Calculated properties

Si₂BP in #122
functional: r2SCAN+rVV10
volume: 15.1 Å³/atom